DFT results

r²SCAN+U gives clinopyroxene SrMnGe₂O₆ an electron mass (along c) of 0.37 m_e, an electron mass (normal to the bc plane) of 0.41 m_e and an electron mass (along b) of 0.42 m_e.
r²SCAN+rVV10 predicts that C₇H₄CuN₄O₃ (space group P1̄, No. 2) has an electron mass (at 5° from a) of 42 m_e.
r²SCAN+rVV10 gives Rb₂PtSeS (space group Imm2, No. 44) an electron mass (along a) of 0.40 m_e, an electron mass (along c) of 0.74 m_e and an electron mass (along b) of 9.3 m_e.
r2SCAN gives Cu₂ZnZrS₄ (space group I4̄2m, No. 121) an electron mass (in the ab plane) of 0.73 m_e and an electron mass (along c) of 21 m_e.
r²SCAN+rVV10 gives ZrHSeI (space group R3m, No. 160) an electron mass (in the ab plane) of 1.6 m_e and an electron mass (along c) of 0.47 m_e.
r2SCAN gives BaLaAuO₃ (space group Cmcm, No. 63) an electron mass (along a) of 0.41 m_e and an electron mass (along c) of 1.8 m_e.
r²SCAN+rVV10 gives LaInPo₂ (space group Amm2, No. 38) an electron mass (along a) of 0.098 m_e, an electron mass (along b) of 0.23 m_e and an electron mass (along c) of 1.6 m_e.
r²SCAN+U gives Mn₂Ti₃O₈ (space group C2/m, No. 12) an electron mass (along b) of 1.6 m_e, an electron mass (at 2° from c) of 1.7 m_e and an electron mass (at 2° from the normal to the bc plane) of 18 m_e.
r²SCAN+rVV10 gives PbAu₂Cl₈ (space group I422, No. 97) an electron mass (in the ab plane) of 1.9 m_e and an electron mass (along c) of 0.50 m_e.
r2SCAN gives Sc₂Ni₂BiSb (space group Pm, No. 6) an electron mass (along b) of 0.73 m_e, an electron mass (normal to the ab plane) of 0.74 m_e and an electron mass (along a) of 0.77 m_e.
r2SCAN gives orthorhombic Cu₈SiSe₆ an electron mass (along b) of 0.17 m_e, an electron mass (along c) of 0.18 m_e and an electron mass (along a) of 0.22 m_e.
r²SCAN+U+rVV10 gives Cs₅FeO₄ (space group P2₁/c, No. 14) an electron mass (at 7° from the normal to the ab plane) of 0.46 m_e, an electron mass (along b) of 0.49 m_e and an electron mass (at 7° from a) of 0.50 m_e.
r²SCAN+U gives Cs₄Mn₂PdF₁₂ (space group I4₁/amd, No. 141) an electron mass (in the ab plane) of 1.3 m_e.
r²SCAN+rVV10 predicts that C₇H₁₃Cl₂N₃O₂ (space group P2₁, No. 4) has an electron mass (along [101]) of 4.1 m_e, an electron mass (along b) of 4.5 m_e and an electron mass (at 6° from [10−1]) of 20 m_e.
r²SCAN+rVV10 gives Cs₃CeY₂S₆ (space group C2/m, No. 12) an electron mass (at 3° from the normal to the ab plane) of 0.61 m_e and an electron mass (across that direction) of 0.53 m_e.
r²SCAN+rVV10 gives CsBi₂Cl₇ (space group Cmmm, No. 65) an electron mass (along c) of 0.096 m_e, an electron mass (along a) of 1.3 m_e and an electron mass (along b) of 1.8 m_e.